Computed values

alpha-quartz SiO$_{2}$, F$_\text{i}$-Mg$_\text{Si}$ pair, charge -2, spin 1/2, about C1 symmetry, nucleus: F with 1 Si at 1.77 Å and 1 Mg at 2.09 Å, part of the defect, 2.09 Å from the atom with the most spin | DD-PBE0 on HSE06 geometries | isotropic ¹⁹F hyperfine coupling constant 253 MHz | axial component b of the fluorine-19 hyperfine interaction (A∥ = a$_{iso}$ + 2b) 189 MHz | spin-up minus spin-down electron count in the atom's Voronoi cell 0.086 electrons
F-transfer step from adsorbed SiH$_{3}$F to the Mo(110) surface, SiH$_{3}$F* → SiH$_{3}$* + F* | rev-vdW-DF2 (remark: this method missed its lab check; it probably has a faster way to split) | energy barrier for the surface reaction from the adsorbed initial state 1.33 eV | transition-state energy relative to the gas-phase reactant -1.16 eV
gas-phase dissociative ionization e⁻ + Ti(OtBu)2 → Ti(OtBu)⁺ (rearranged) + OtBu + 2 e⁻ | PBE0-D3(BJ)//ωB97X-D3(BJ) (remark: not checked against measurements) | reaction threshold energy from thermochemistry at 0 K 10.95 eV
low-density amorphous InGaZnO$_{4}$ (4.75 g/cm³), In atom (bonded to 6 O; 2.61 Å from the defect) at interstitial H (charge -1; as a hydroxyl; nearest metals In at 2.6 Å, Zn at 2.7 Å, In at 2.7 Å, Ga at 3.0 Å and Ga at 3.1 Å) | r2SCAN (remark: not checked against measurements; a learned potential made the glass; metals trap two of the electrons, and in HSE06 such forms are almost never as stable as charge +1; without the cell's charged background, about 0.2 eV higher per unit of positive charge; with the core hole its sign may differ) | In 1s XPS binding energy shift (initial-state approximation) referenced to the mean of all In sites in the defect-free film -0.41 eV | initial-state In 1s core-level binding energy shift relative to the same atom in the defect-free structure -0.24 eV
model 2 of the GeO$_{2}$/Ge(001) interface, Ge atom (bonded to 1 O at 1.78 Å and 3 Ge at 2.43 to 2.44 Å; 2.4 Å from the defect's centre; 0.8 Å into the Ge from the interface) at a Ge dangling bond (backed by two O and one Ge) (charge +1; 0.2 Å into the amorphous GeO2 from the interface) in a stack | PBEsol ΔSCF on HSE06 geometries (remark: atoms' shifts narrowly missed their lab check; one small model of the interface) | Ge 2p binding energy shift with respect to the average in the interior of defect-free germanium 0.93 eV | initial-state term of the Ge 2p XPS chemical shift, measured from the mean peak position within the Ge layer of the defect-free model 0.57 eV | final-state shift ΔE$_{FS}$(Ge 2p) from the mean line inside defect-free Ge 0.36 eV
Zn(C$_{2}$H$_{5}$)(hfac)/Rh(111), hfac: hexafluoroacetylacetonate | detailed balance with unit sticking on r2SCAN+rVV10//rev-vdW-DF2 (remark: the same calculation in rev-vdW-DF2 missed its lab check on binding energies; the slab's lower magnetic state isn't used) | log10(k$_{d}$/s⁻¹) for desorption at 200 °C -16.3 | log10(k$_{d}$/s⁻¹) for desorption at 300 °C -10.1 | log10(k$_{d}$/s⁻¹) for desorption at 400 °C -5.7
polar orthorhombic ZrO$_{2}$ with Ge substituting for 6.25% of the cations, ε = -1% (biaxial), (111) film, Zr$_{30}$Ge$_{2}$O$_{64}$ SQS supercell, uniform P reversal along the tetragonal-mediated path | r2SCAN+rVV10 (remark: not checked against measurements; the path passes a structure below both polar states) | ΔE$_{sw}$ (switching barrier) 13.2 meV per formula unit
one Mn atom on free-standing pristine monolayer GaSe | rev-vdW-DF2 on r2SCAN+rVV10 geometries (remark: not checked against measurements) | energy barrier for passing through the monolayer from its lowest-energy site 1.20 eV
H-capped silicon (100)-(2×1) surface, one H on each atom of the dimers, SiH3(NSi2H6) adsorbed, cell footprint 1.18 nm² | transition-state theory on ωB97M-V//r2SCAN+rVV10 (remark: not checked against measurements) | log10 of the rate constant for non-dissociative desorption in s⁻¹ at 150 °C 11.3 | log10 of the rate constant for non-dissociative desorption in s⁻¹ at 250 °C 12.4
perovskite CaTiO3, (110) film clamped to the lattice of SrRuO3, space group Pna21, pseudocubic axes a ≤ b, single domain at 0 K and fixed strain | r2SCAN+rVV10 with PBEsol's Born charges and ε∞ (remark: this method missed its lab check; the cell is polar, so this may be a frozen ferroelectric's response; r2SCAN+rVV10 overestimates undoped CaTiO3's permittivity) | out-of-plane dielectric constant between fields of ±1 MV/cm 165 | electric-field-induced polarisation normal to the film plane at 1 MV/cm 14.51 μC/cm2 | capacitive energy density at 1 MV/cm (E ⊥ film plane) 6.77 J/cm³
gas-phase dissociation SH(OiPr) → S(OiPr) + H | ωB97M-V//ωB97X-D3(BJ) (remark: not checked against measurements) | ΔE$_{diss}$(0 K) 3.21 eV
MFM capacitor at 0 V (ferroelectric: tetragonal P4mm BaTiO$_{3}$ (001), both electrodes: Pt (001)), 17 cation planes thick, ending in BaO, fcc Pt strained to fit the film, abrupt single-domain model, planes counted from the interface that the polarization points away from | r2SCAN+rVV10 (remark: not checked against measurements) | out-of-plane polar cation–anion displacement δ$_{z}$ in cation plane 1 0.35 Å | out-of-plane polar cation–anion displacement δ$_{z}$ in cation plane 2 0.13 Å | out-of-plane polar cation–anion displacement δ$_{z}$ in cation plane 3 0.16 Å | out-of-plane polar cation–anion displacement δ$_{z}$ in cation plane 4 0.16 Å | out-of-plane polar cation–anion displacement δ$_{z}$ in cation plane 5 0.15 Å | out-of-plane polar cation–anion displacement δ$_{z}$ in cation plane 6 0.16 Å
β-Si$_{3}$N$_{4}$(0001) covered with NH$_{2}$ (6.0 nm⁻²) and NH (6.0 nm⁻²), band of the twist of CH2 bonded to C and N (3 modes per cell) at the reacting site after the step N-H* + Hf(NEtMe)4 → N-Hf(NEtMe)3* + HNEtMe, cell covering 1.5 square nanometres | rev-vdW-DF2 (remark: not checked against measurements; the product may have lower forms) | infrared intensity I$_{⊥}$ (per cell, field perpendicular to the surface plane) 2.7 km/mol
gas-phase bond fission of CF$_{3}$SO$_{3}$H yielding CF$_{3}$SO$_{3}$ + H, parent molecule: trifluoromethanesulfonic acid | B2GP-PLYP-D3(BJ)//ωB97X-D3(BJ) (remark: not checked against measurements) | ΔE$_{diss}$(0 K) 4.63 eV
NiI2 adsorbed on Ni(111) | r2SCAN+rVV10//rev-vdW-DF2 (remark: the same calculation in rev-vdW-DF2 missed its lab check) | binding energy to the surface (negative if bound) -4.19 eV | formation energy with Ni(s), HI(g) and H$_{2}$(g) as reference states -3.61 eV
the gas-phase ion-pair formation e⁻ + GeH3(NMe2) → GeH2(NMe2)⁺ + H⁻ + e⁻ | PBE0-D3(BJ)//ωB97X-D3(BJ) (remark: not checked against measurements) | reaction threshold energy from thermochemistry at 0 K 9.11 eV